Calculated properties

formula & space group & system & functional & remark & result \\
\hline
MoPO4F & C2/c & - & r2SCAN meta-GGA & - & density of states within about 0.4 eV of the Fermi energy 0.212 states/eV per atom; spin polarization ratio near the Fermi energy 100 %; highest spin moment of any atom 1.736 Bohr magnetons \\
CuYSi & P4/nmm & neutral missing silicon atom ($\mathrm{v_{Si}}$), 24-atom cell, from the pure elements & DFT-LDA & doubtful: it includes the strain energy of another functional's geometry & formation enthalpy 3.07 eV \\
AlInTe$_3$(010) & Cc & 19.3 Å film & HSE06 hybrid DFT & - & calculated lowest direct band-gap energy E$_{dir}$ 1.895 eV \\
FeTeO$_3$F(001) & P2$_1$/c & 6.2 Å film & r²SCAN+rVV10 & not the ground state; doubtful: it includes the strain energy of another functional's geometry & specific surface energy 1.16 J/m2 \\
kesterite-type CZTSe & - & - & optB88-vdW & - & calculated energy gap between occupied and unoccupied states 0.035 eV \\
PbPd$_3$ & R$\bar{3}$m & - & r2SCAN meta-GGA & - & calculated band gap 0.00 eV \\
φ-In$_2$Ag(100) & I4/mcm & 10.2 Å film & DFT (PBEsol) & - & density of states within about 0.2 eV of the Fermi energy 0.470 states/eV per atom \\
Ni$_2$ScGe$_3$(101) & I4/mmm & 7.7 Å film & HISS & doubtful: it includes the strain energy of another functional's geometry & specific surface energy 1.62 J/m2 \\
Ni$_2$Co$_5$Fe(100) & I4/mmm & 3.5 Å film & DFT (PBEsol) & - & density of states within about 0.2 eV of the Fermi energy 1.302 states/eV per atom; highest spin moment of any atom 2.869 Bohr magnetons \\
Ni2Si3 & P63/mmc & Pt substituting for Ni, 1 in 12 & BLYP & doubtful: it includes the strain energy of another functional's geometry & ΔE$_{sub}$ -0.34 eV \\
W$_2$TiMoTe$_8$ & P1, #1 & bismuth incorporated on the molybdenum sublattice, 1 out of 4 & HSE06 hybrid DFT & doubtful: it includes the strain energy of another functional's geometry & ΔE$_{sub}$ 1.80 eV \\
NiVBaP$_2$ & I$\bar{4}$m2 & - & MACE-MPA-0 (machine-learned potential) & - & formation energy from the elements -0.88 eV atom⁻¹ \\